epsilon-dititanium nitride (P4_2/mnm), shear strain of +1.5% between the [110] and [001] directions
functional: PET-OMat-S (machine-learned potential)
strain-induced change in total energy: 1.173 meV atom⁻¹
shear stress: 1.996 GPa